Within r2SCAN meta-GGA, Cr2NiRh6 in Fmmm is found to have a modulus of the nickel nuclear quadrupole coupling e²Qq/h of 10.4 MHz and a position of the highest-frequency peak in the nickel NQR spectrum of 5.19 MHz. Within r2SCAN+U, BiCuCr2O8 in I-4m2 is found to have a computed E_g of 1.0 eV. SrDy₂CuO₅ in Pnma, no. 62 was studied in r2SCAN meta-GGA, where its electron band mass equals 14.00 m_0. Within r2SCAN meta-GGA, La2IrAg in Pnma is found to have an average interband ε₂ between 800 and 2500 nm of 32. Ba2PdZn6 in P-3m1 was studied in r2SCAN meta-GGA, where its plasma frequency ω_p equals 4.26 eV, its r.m.s. Fermi speed equals 5.28 ×10⁵ m/s, its electrical resistivity times electron MFP equals 15.6 ×10⁻¹⁶ Ω m², its minimum plasma frequency equals 4.12 eV, its max. plasma freq. equals 4.51 eV and its best-axis ρλ equals 13.6 ×10⁻¹⁶ Ω m². Within r2SCAN meta-GGA, KCaAsO₄ in Cmcm, no. 63 is found to have a shear elastic modulus of 39.2 GPa, a modulus of elasticity in tension of 99.6 GPa, a negative ratio of transverse to axial strain of 0.27, a ρ_calc of 3.45 g cm⁻³, a hydrostatic bulk modulus of 71.5 GPa and an A_U of 0.36. Within HSE06 hybrid DFT, Tl₂HfBr₄Cl₂ in C2/m, no. 12 is found to have a computed smallest direct gap of 4.26 eV, a computed energy gap including spin-orbit interaction of 4.00 eV and a computed minimum vertical band gap in the presence of SOC of 4.00 eV. Within r2SCAN meta-GGA, LaCo₂Zn in R3m, no. 160 is found to have a magnetic moment per atom of 0.7 μ_B/atom. VPt₆In in P4/mmm, no. 123 was studied in r2SCAN meta-GGA, where its (ρλ)_max (worst transport axis) equals 27.1 ×10⁻¹⁶ Ω m². BaCaAuZn in Amm2, no. 38 was studied in r2SCAN meta-GGA, where its shear elastic modulus equals 11.3 GPa, its modulus of elasticity in tension equals 30.2 GPa, its negative ratio of transverse to axial strain equals 0.33, its ρ_calc equals 5.97 g cm⁻³, its hydrostatic bulk modulus equals 29.0 GPa and its A_U equals 1.2. Within r2SCAN meta-GGA, Sr₃RhCu₃ in C2/m, no. 12 is found to have an average Bader charge of Sr of 1.25 e, an average Bader charge of Rh of -1.22 e and an average Bader charge of Cu of -0.85 e. Ca₂AlWO₆ in P2₁/c, no. 14 was studied in r2SCAN+U, where its magnetic ordering (Curie) temperature equals 20 K, its mean-field estimate of the ordering temperature equals 26 K, its Weiss temperature θ_W equals 26 K, its bandwidth of spin-wave excitations equals 27 meV, its magnon stiffness equals 63 meV Å² and its exchange stiffness equals 0.23 pJ/m. K6Co2O7 in P21/c was studied in r2SCAN+U shifted to the HSE06 gap, where its n(0) equals 1.80, its high-frequency dielectric constant equals 3.25, its index of refraction n for 589 nm light equals 1.89, its zero-frequency electronic birefringence Δn(0) equals 0.030, its Δn(589 nm) equals 0.035 and its Abbe number V_d equals 10. Within r2SCAN meta-GGA, Mg₅Cu₆Al in Immm, no. 71 is found to have a reflection dip wavelength λ_dip of 690 nm and a R_min at the reflectivity dip of 64 %. Within r2SCAN+rVV10, ammonium trifluoroberyllate in P2₁/c, no. 14 is found to have an electron effective mass m_n* (density of states) of 0.61 m_0, a 300 K effective density of conduction-band states N_C of 1.2e+19 per cm³, a ΔE to next CB of 0.87 eV, a m_h of 13 m_0, an effective hole mass for density of states calculations of 17 m_0 and an effective density of states in the valence band at room temperature of 1.7e+21 per cm³. Zr₄InAsN₂ in P-6m2, no. 187 was studied in r2SCAN meta-GGA, where its unscreened Drude plasma energy equals 3.09 eV, its minimum principal-axis bare plasma energy ħω_p,min equals 2.72 eV, its ħω of the lowest plasmon equals 15.19 eV, its solar absorptance of an opaque sample equals 44 %, its light transmittance τ_v of a 10 nm layer equals 24 % and its spectral extent of optical hyperbolicity equals 0.00 eV. Within r2SCAN meta-GGA, Sm₃Mn₄Sn₄ in Immm, no. 71 is found to have a shear elastic modulus of 45.7 GPa, a modulus of elasticity in tension of 113 GPa, a negative ratio of transverse to axial strain of 0.24, a ρ_calc of 7.46 g cm⁻³, a hydrostatic bulk modulus of 71.8 GPa and an A_U of 0.27. Within r2SCAN meta-GGA, Sr₃Zn₂Si₄ in C2/m, no. 12 is found to have a R(450 nm) of 40 %, a R(550 nm) of 41 %, a R(633 nm) of 38 % and a R(650 nm) of 38 %. Mg6Sn2Si in Immm was studied in r2SCAN meta-GGA, where its electron mass parallel to the a-axis equals 0.13 m_0, its electron effective mass along the b axis equals 0.42 m_0 and its electron m* (∥ c) equals 0.52 m_0. C17H12Cl2FeO in P-1 was studied in r2SCAN+rVV10, where its ΔH_f equals 0.0 eV atom⁻¹. Within r2SCAN+U shifted to the HSE06 gap, Li₄ZnMnO₆ in C2, no. 5 is found to have a n(0) of 3.39, a high-frequency dielectric constant of 11.5, an index of refraction n for 589 nm light of 2.26, a zero-frequency electronic birefringence Δn(0) of 0.654, a Δn(589 nm) of 0.427 and an absorption threshold for vertical transitions at α = 1 μm⁻¹ of 1.32 eV. Within r2SCAN shifted to the HSE06 gap, KSmF4 in Pnma is found to have a n(0) of 1.51, a high-frequency dielectric constant of 2.29, an index of refraction n for 589 nm light of 1.52, a zero-frequency electronic birefringence Δn(0) of 0.009, a Δn(589 nm) of 0.009 and an Abbe number V_d of 99. Within r2SCAN+U, Ba4Y2Cu5PdO14 in Fmmm is found to have a Ba 5p PDOS per atom integrated over occupied states of 5.9, a centre of gravity of the occupied Ba 5p states with respect to the Fermi energy of -11.01 eV, an Y 4d PDOS per atom integrated over occupied states of 1.2, a centre of gravity of the occupied Y 4d states with respect to the Fermi energy of -3.22 eV, a Cu 3d PDOS per atom integrated over occupied states of 9.2 and a centre of gravity of the occupied Cu 3d states with respect to the Fermi energy of -3.89 eV. Within r2SCAN meta-GGA, Ag₂HgSF₂ in Cmcm, no. 63 is found to have an average Bader volume of Ag of 21.5 Å³, an average Bader volume of Hg of 20.8 Å³, an average Bader volume of S of 21.9 Å³ and an average Bader volume of F of 14.2 Å³. Within r2SCAN meta-GGA, SrLa₂Zn₉ in R-3m, no. 166 (remark: metallic, and in good metals electrons carry most of the heat) is found to have a K/μ of 3.26, a longitudinal wave velocity of 3.60 km/s, a transverse speed of sound of 1.68 km/s, a v_m of 1.89 km/s, a Debye temperature of 208 K and a κ_ph,min of 0.53 W m-1 K-1. Within r2SCAN meta-GGA, LaMg₆Sn₂ in P4/mmm, no. 123 is found to have a N(E_F) with SOC of 0.35 per eV per atom. Within r2SCAN meta-GGA, Mg₃TaPd₁₂ in P4/mmm, no. 123 is found to have an interband imaginary permittivity ε″ at 0.5 eV of 85, an interband imaginary permittivity ε″ at 0.75 eV of 64, an interband imaginary permittivity ε″ at 1 eV of 31, an interband imaginary permittivity ε″ at 1.25 eV of 23, an interband imaginary permittivity ε″ at 1.5 eV of 27 and an interband imaginary permittivity ε″ at 2 eV of 28. Within r2SCAN meta-GGA, CaInGaO₄ in Cmcm, no. 63 is found to have a V/N of 14 Å3/atom. EuMgSi in Pnma was studied in r2SCAN meta-GGA, where its 11 component of the elastic stiffness tensor in Voigt notation equals 99.3 GPa, its 12 component of the elastic stiffness tensor in Voigt notation equals 24.7 GPa, its 13 component of the elastic stiffness tensor in Voigt notation equals 27.6 GPa, its 22 component of the elastic stiffness tensor in Voigt notation equals 101 GPa, its 23 component of the elastic stiffness tensor in Voigt notation equals 40.4 GPa and its 33 component of the elastic stiffness tensor in Voigt notation equals 69.7 GPa. Within r2SCAN meta-GGA, Sc₂Ir₅GaSi₂ in P4/mbm, no. 127 is found to have an average interband ε₂ between 800 and 2500 nm of 31. Within r2SCAN meta-GGA, KMnTc₂O₈ in P-3m1, no. 164 is found to have a magnetic moment per atom of 0.3 μ_B/atom. Within r2SCAN meta-GGA, rhenium dinitride in P2₁/c, no. 14 is found to have an interband imaginary permittivity ε″ at 0.5 eV of 0.36, an interband imaginary permittivity ε″ at 0.75 eV of 1.6, an interband imaginary permittivity ε″ at 1 eV of 4.9, an interband imaginary permittivity ε″ at 1.25 eV of 6.1, an interband imaginary permittivity ε″ at 1.5 eV of 7.9 and an interband imaginary permittivity ε″ at 2 eV of 12.